DFT results

rev-vdW-DF2 run on cyclo[C(CHC)CCHCHCH] adsorbed on Ru(0001) finished: shortest adsorbate-to-substrate C–Ru bond distance = 2.00 Å, longest carbon-carbon bond length in the adsorbate = 1.49 Å